| crystal | symmetry | system | theory | remark | result |
|---|---|---|---|---|---|
| HfZrO4 | P21 | Pt on Zr's site, an ordered alloy | r²SCAN with HSE06 band edges | - | zero phonon line (electron capture at charge 0) 2.88 eV; relaxation energy (electron capture at charge 0) 1.63 eV; mean phonon energy (electron capture at charge 0) 54 meV; lower bound on the Huang Rhys factor (electron capture at charge 0) 30.1; classical barrier to nonradiative capture (electron capture at charge 0) 0.24 eV; emission width at 300 K (electron capture at charge 0) 0.79 eV |
| cubic ordered Mg₀.₇₅Cd₀.₂₅Te | P4̄3m | P interstitial defect, alloy with an ordered atomic arrangement | HSE06 hybrid DFT | a lower state may be missing; a charge may not be stable; this method missed its lab check on levels | zero phonon line (electron capture at charge 0) 1.45 eV; relaxation energy (electron capture at charge 0) 0.34 eV; mean phonon energy (electron capture at charge 0) 31 meV; lower bound on the Huang Rhys factor (electron capture at charge 0) 11.1; classical barrier to nonradiative capture (electron capture at charge 0) 0.89 eV; emission peak if radiative (electron capture at charge 0) 1.11 eV |